Simulation summary

Task: estimate the PBEsol result for trigonal ordered Cd0.5Zn0.5Te (#156) ((0001) in-plane biaxial strain of +1.5%).
Answer: unit-cell edge length a 4.476 Å, c lattice constant 7.232 Å, ρ 5.730 g/cm^3, average distance from each atom to its closest neighbor 2.686 Å, minimum first-shell coordination distance d_min of Te 2.633 Å and d_max from Te to its first coordination shell 2.797 Å

Q: What does PBE give for cubic NbC (#216) (-0.75% strain applied along the [111] axis)?
A: The unit-cell edge length a is 4.826 Å, the ρ is 6.202 g/cm^3, the average distance from each atom to its closest neighbor is 2.086 Å, the minimum first-shell coordination distance d_min of C is 2.086 Å, the d_max from C to its first coordination shell is 2.091 Å and the average strain perpendicular to the loading direction is 0.257 %.
Measurements on unstrained NbC (face-centred cubic, Fm-3m) find a density of 7.8 g/cm³.

Task: estimate the PBE result for 27R-SiC (+1.5% strain applied along the [1-100] axis).
Answer: unit-cell edge length a 3.127 Å, c lattice constant 68.28 Å, ρ 3.138 g/cm^3, average distance from each atom to its closest neighbor 1.899 Å, minimum first-shell coordination distance d_min of C 1.899 Å and d_max from C to its first coordination shell 1.912 Å
In experiments on unstrained SiC (27R, R3m), a = 3.073, c = 67.86 Å and the density is 3.21 g/cm³.

Q: What does PBE+D3(BJ) give for hexagonal AlB2N3 (#187)?
A: The unit-cell edge length a is 2.701 Å, the ρ is 2.348 g/cm^3 and the average distance from each atom to its closest neighbor is 1.592 Å.

Q: What does PBEsol give for orthorhombic NaAs (#19) (P = 1 GPa)?
A: The unit-cell edge length a is 5.851 Å, the ρ is 3.534 g/cm^3, the average distance from each atom to its closest neighbor is 2.675 Å, the minimum first-shell coordination distance d_min of Na is 2.885 Å, the d_max from Na to its first coordination shell is 3.256 Å and the volumetric strain is -3.621 %.

Task: estimate the PBE result for rhombohedral CoFe (#166).
Answer: unit-cell edge length a 2.532 Å, c lattice constant 12.26 Å, ρ 8.398 g/cm^3, average distance from each atom to its closest neighbor 2.512 Å and smallest separation between any cobalt atom and another atom 2.512 Å
Experiment gives CoFe (phase not stated) a density of 8031 kg/m³.

Q: What does LDA give for Cs2FeGaS4 (C2) (-1.5% biaxial strain in the (001) plane)?
A: The unit-cell edge length a is 7.077 Å, the unit-cell parameter b is 11.57 Å, the c lattice constant is 5.648 Å, the ρ is 4.039 g/cm^3, the average distance from each atom to its closest neighbor is 2.539 Å and the minimum first-shell coordination distance d_min of S is 2.229 Å.

Q: What does r²SCAN give for orthorhombic ordered Mg0.4Zn0.6O (#44)?
A: The unit-cell edge length a is 3.228 Å, the unit-cell parameter b is 16.09 Å, the c lattice constant is 4.558 Å, the ρ is 4.556 g/cm^3 and the average distance from each atom to its closest neighbor is 1.968 Å.